gas-phase dissociative electron attachment e⁻ + Ir(hfac)(C2H4) → Ir(C2H4)⁻ + hfac, hfac: hexafluoroacetylacetonato / r²SCAN-D4//ωB97X-D3(BJ) (remark: not checked against measurements; a ground state's spin is unsure) / thermochemical threshold at 0 K 3.36 eV
the gas-phase ion-pair formation e⁻ + GeHI → GeI⁺ + H⁻ + e⁻ / CCSD(T)//ωB97X-D3(BJ) (remark: not checked against measurements) / thermochemical threshold at 0 K 9.21 eV
gas-phase dissociative ionization e⁻ + AlCl(NHtBu) → Al(NHtBu)⁺ + Cl + 2 e⁻ / B2GP-PLYP-D3(BJ)//ωB97X-D3(BJ) (remark: not checked against measurements) / thermochemical threshold at 0 K 11.11 eV
gas-phase dissociative electron attachment e⁻ + Ta(NtBu)(NEt2) → Ta(NEt2) + NtBu⁻ / r²SCAN-D4//ωB97X-D3(BJ) (remark: not checked against measurements) / thermochemical threshold at 0 K 5.52 eV
reaction TaOF<sub>2</sub>(g) + e⁻ → TaF<sub>2</sub>⁺(g) + O⁻(g) + e⁻ / PBE0-D3(BJ)//ωB97X-D3(BJ) (remark: not checked against measurements) / thermochemical threshold at 0 K 14.53 eV
gas-phase dissociative electron attachment e⁻ + ZrCl(NMe2)2 → Zr(NMe2)2 + Cl⁻ / PBE0-D3(BJ)//ωB97X-D3(BJ) (remark: not checked against measurements; a ground state's spin is unsure) / thermochemical threshold at 0 K 1.93 eV
gas-phase dissociative electron attachment e⁻ + MoCp(NH2) → MoCp + NH2⁻ / CCSD(T)//ωB97X-D3(BJ) (remark: not checked against measurements) / thermochemical threshold at 0 K 3.66 eV
reaction SnHI(g) + e⁻ → SnI(g) + H⁻(g) / B2GP-PLYP-D3(BJ)//ωB97X-D3(BJ) (remark: not checked against measurements) / thermochemical threshold at 0 K 1.87 eV
the gas-phase ion-pair formation e⁻ + C5F12 → n-C3F7⁻ + C2F5⁺ + e⁻, parent molecule: perfluoropentane / r²SCAN-D4//ωB97X-D3(BJ) (remark: not checked against measurements) / thermochemical threshold at 0 K 10.88 eV
Cl-loss channel forming NbCl<sub>3</sub>⁻ in DEA to gaseous NbCl<sub>4</sub> / CCSD(T)//ωB97X-D3(BJ) (remark: not checked against measurements) / thermochemical threshold at 0 K 1.98 eV
I⁺ fragment ion production via e⁻ + GeH<sub>2</sub>I → GeH<sub>2</sub> + I⁺ + 2e⁻ in the gas phase / ωB97M-V//ωB97X-D3(BJ) (remark: not checked against measurements) / thermochemical threshold at 0 K 12.02 eV
O-loss channel forming WO(NH<sub>2</sub>)<sub>2</sub>⁻ in DEA to gaseous WO<sub>2</sub>(NH<sub>2</sub>)<sub>2</sub> / CCSD(T)//ωB97X-D3(BJ) (remark: not checked against measurements) / thermochemical threshold at 0 K 6.55 eV
reaction GeH<sub>2</sub>(NH<sub>2</sub>)(g) + e⁻ → GeH(NH<sub>2</sub>)(g) + H⁻(g) / CCSD(T)//ωB97X-D3(BJ) (remark: not checked against measurements) / thermochemical threshold at 0 K 0.96 eV
the gas-phase dissociative ionization e⁻ + MoOF4 → MoF4⁺ + O + 2 e⁻ / r²SCAN-D4//ωB97X-D3(BJ) (remark: not checked against measurements) / thermochemical threshold at 0 K 15.50 eV
gas-phase dissociative electron attachment e⁻ + InMe2(NHMe) → InMe(NHMe)⁻ + CH3 / CCSD(T)//ωB97X-D3(BJ) (remark: not checked against measurements) / thermochemical threshold at 0 K 1.15 eV
gas-phase electron–MoO<sub>2</sub>Cl(OH) collision process yielding the MoO<sub>2</sub>(OH)⁺ fragment ion, a neutral Cl atom and 2 free electrons / CCSD(T)//ωB97X-D3(BJ) (remark: not checked against measurements; some of this molecule's thresholds have a large triples correction) / thermochemical threshold at 0 K 13.17 eV
the gas-phase dissociative ionization e⁻ + isoprene → CH2CHC(CH2)2 + H⁺ + 2 e⁻, parent molecule: 2-methyl-1,3-butadiene / r²SCAN-D4//ωB97X-D3(BJ) / thermochemical threshold at 0 K 17.19 eV
gas-phase dissociative ionization e⁻ + BiPh2 → BiPh + Ph⁺ + 2 e⁻ / B2GP-PLYP-D3(BJ)//ωB97X-D3(BJ) (remark: not checked against measurements) / thermochemical threshold at 0 K 10.48 eV
Br-loss channel forming IrOBr⁻ in DEA to gaseous IrOBr<sub>2</sub> / r²SCAN-D4//ωB97X-D3(BJ) (remark: not checked against measurements; includes a large, rough spin-orbit shift; a ground state's spin is unsure) / thermochemical threshold at 0 K 0.29 eV
Mo(CO)3 + Br⁻ channel of DEA to gaseous MoBr(CO)3 / PBE0-D3(BJ)//ωB97X-D3(BJ) (remark: not checked against measurements) / thermochemical threshold at 0 K -0.21 eV
gas-phase dissociative electron attachment e⁻ + Ta(NMe2)4 → Ta(NMe2)3 + NMe2⁻ / r²SCAN-D4//ωB97X-D3(BJ) (remark: not checked against measurements) / thermochemical threshold at 0 K 3.05 eV
gas-phase dissociative electron attachment e⁻ + Te(SiMe3)Cl → Te(SiMe3) + Cl⁻ / r²SCAN-D4//ωB97X-D3(BJ) (remark: not checked against measurements) / thermochemical threshold at 0 K -0.98 eV
gas-phase dissociative electron attachment e⁻ + SiEt2Cl2 → SiEt2Cl⁻ + Cl / r²SCAN-D4//ωB97X-D3(BJ) (remark: not checked against measurements) / thermochemical threshold at 0 K 3.43 eV
gas-phase dissociative ionization e⁻ + ZnEtPh → ZnEt⁺ + Ph + 2 e⁻ / PBE0-D3(BJ)//ωB97X-D3(BJ) (remark: not checked against measurements) / thermochemical threshold at 0 K 10.31 eV